First-principles data

Calculations on CoNi7 (space group P-6m2) with DFT (LDA) yield an average volume per atom of 10 A^3/atom.
With EV93, we obtain for Ba2OsAs2 (space group I4/mmm) an electronic DOS in a window of about ±0.2 eV centered on the Fermi energy of 0.443 states/eV per atom, an electron spin polarization in an energy window around EF of -44.59 % and a maximum local spin moment of 0.363 μ_B.
With DFT (PBEsol), we obtain for BaCuAlH6 (space group F-43m) an average volume per atom of 11 A^3/atom.
With DFT (r2SCAN), we obtain for BaCa3Mg4Sb4H4 (space group I4mm) an incompressibility of 39 GPa.